First-principles data

[a mean-field microkinetic model on r²SCAN+rVV10//rev-vdW-DF2 (worse than guessing on published processes)] thermal ALD of Cu on Cu(111) from Cu(dmap)2, then B2H6, doses: 10 Pa for 2 s then 100 Pa for 10 s, with 5 s purges, dmap: 1-dimethylamino-2-propoxide (remark: this model missed its lab check; the precursor already loosens a ligand as it lands; the model has no sink for the precursor's carbon, so any that stays limits growth; unlimited, CVD-like growth from an endless supply of gas): net Cu growth per cycle at 100 °C = 330 atoms/nm²